Within r²SCAN+rVV10, LaY3ON3 (space group R3m) is found to have a ρ_calc of 6.31 g/cc, an E_coh of 6.58 eV/atom and an electronic DOS g(EF) of 0.127 per eV per atom. Within DFT (r2SCAN), NaGdI4 (space group P2/m, #10) is found to have a ρ_calc of 4.54 g/cc and an E_coh of 3.23 eV/atom.